DFT results

amorphous SiO2 with 4.1 OH per nm², band of the antisymmetric C-H stretch of CH2 bonded to C and Si (mixed with the C-H stretch of CH2 bonded to two C; one mode per cell) at the reacting site before the step O-H* + O-Si(nPr)Cl2* → (O)2Si(nPr)Cl* + HCl (earlier: Si(nPr)Cl3 binds at O-H and loses Cl as HCl), 1.5 nm² cell | rev-vdW-DF2 (remark: one small patch, and a learned potential made the glass) | mean bond distance of the stretching bonds 1.107 Å
initially clean a-InGaZnO₄ carrying 7.7 HF per square nanometre, recoil ejection of H2O from the surface, whole H₂O group kicked along the outward surface normal, 1 O–Zn bond to the surface, group's O atom 0.65 Å below the topmost atom, 1.16 nm² cell, 0 K | PBEsol on r2SCAN geometries (remark: not checked against measurements; a learned potential made the glass) | unrelaxed removal energy of neutral H₂O (all atoms fixed) 1.63 eV
reaction Cu(P(CH3)3)(acac)* → Cu(acac)* + P(CH3)3* on Al-terminated θ-CuAl2(001) precovered with 2.7 CH3CH(CH2)CH3 per nm², 1.83 nm² cell, acac: acetylacetonate | rev-vdW-DF2 (remark: the saddle has no imaginary mode on a rigid slab; the surface itself rearranges; the search may have missed a lower arrangement of the layer; further bonds break past the saddle) | length of the breaking Cu-P bond in the transition state 2.87 Å | q_Bader(ads) at the TS -3.15 e | ΔE_ZPE‡ for the forward reaction 0.00 eV
amorphous mixed oxide of indium, gallium and zinc in the atomic proportions 4:1:1, O atom (bonded to 1 In, 1 Ga and 1 Zn; to 2 In, 1 Ga and 1 Zn without the defect; 2.66 Å from the defect) at an O vacancy holding one H (charge -1; as H on metal; the missing O was bonded to 3 In; nearest metals In at 1.4 Å, In at 2.2 Å, In at 2.6 Å, In at 3.6 Å and Ga at 3.8 Å) | HSE06 on r2SCAN geometries (remark: such values missed their lab check; a learned potential made the glass; metals trap two of the electrons, and in HSE06 such forms are almost never as stable as charge +1; includes a lasting rearrangement of the glass) | oxygen-17 quadrupolar coupling C_Q 5.20 MHz
pristine ZrN(100), ordered monolayer of the carboxylic acid C7H6O2 (R-COOH → RCOO* + ½ H2, R = phenyl), coverage 3.18 molecules nm⁻², 1 per surface cell | BEEF-vdW on rev-vdW-DF2 geometries (remark: this kind of calculation missed its lab check; such changes were mostly too negative) | change in work function after coating (Δφ) -0.03 eV
baddeleyite-type HfO₂, Sc_Hf-F_O associate, charge -1, spin 1/2, on the O site with 3 Hf at a mean 2.08 Å, about C1 symmetry, nucleus: Sc with 6 O at 2.05 to 2.31 Å and 1 F at 2.19 Å, part of the defect, 4.21 Å from the atom with the most spin | r2SCAN on HSE06 geometries | ∫(ρ↑ − ρ↓) dV over the atom's Voronoi cell 0.002 electrons
gas-phase dissociative electron attachment e⁻ + V(vinyl)4 → V(vinyl)3⁻ (rearranged) + C2H3 | r2SCAN-D4//ωB97X-D3(BJ) (remark: not checked against measurements) | minimum energy thermochemically required for the reaction at 0 K 1.17 eV
alpha-Al₂O₃, Y_Al-N_O associate, charge 0, spin 1/2, about C1 symmetry, nucleus: Y with 5 O at 2.06 to 2.28 Å and 1 N at 2.31 Å, part of the defect, 2.31 Å from the atom with the most spin | r2SCAN on HSE06 geometries (remark: the isotropic part lacks core polarization) | isotropic part of the ⁸⁹Y hyperfine tensor -29.9 MHz | Y-89 axial HFCC b (A∥ = a_iso + 2b) -7.59 MHz
perovskite KTaO3 with 1 Nb for Ta in 8 formula units, stress-free, space group Pm-3m, pseudocubic axes a ≤ b ≤ c, single domain at 0 K and fixed strain | LDA (remark: the same calculation in r2SCAN+rVV10 missed its lab check; functionals disagree on whether it's polar; the soft mode is very sensitive to the pseudopotentials) | c-axis relative permittivity between −1 and +1 MV/cm 144 | induced polarization along c at 1 MV/cm 12.68 μC/cm2 | dielectric energy density at an applied field of 1 MV/cm in the c direction 4.64 J/cm³
isolated Cu adatom at the A-type step (square microfacet) of Mg(0001) | transition-state theory on RPBE with r2SCAN+rVV10's prefactor (remark: the same calculation in r2SCAN+rVV10 missed its lab check on barriers; the adatom is metastable, as it's lower once it enters or rearranges the surface) | hopping rate per path for step descent at 25 °C 7.5e+08 s⁻¹ | hopping rate per path for step descent at 100 °C 3.8e+09 s⁻¹ | hopping rate per path for step descent at 250 °C 2.5e+10 s⁻¹ | hopping rate per path for step descent at 400 °C 6.9e+10 s⁻¹
adsorbed Ti monomer at a type-B step (triangular microfacet) on Rh(111) | transition-state theory on r2SCAN+rVV10 with PBEsol's prefactor (remark: this method missed its lab check on barriers; the slab's magnetism may be an artefact) | single-path rate of terrace migration by hopping at 25 °C 1.7e+07 s⁻¹ | single-path rate of terrace migration by hopping at 100 °C 1.9e+08 s⁻¹ | single-path rate of terrace migration by hopping at 250 °C 3e+09 s⁻¹ | single-path rate of terrace migration by hopping at 400 °C 1.4e+10 s⁻¹
h-BN, O_N-Be_B associate, at the measured lattice, charge 0, atom: B with 2 N at 1.42 to 1.43 Å and 1 O at 1.44 Å, 1.4 Å from the defect | HSE06 ΔSCF on r2SCAN geometries (remark: such values missed their lab check, which had only other elements) | B 1s core-level shift relative to the perfect crystal 1.40 eV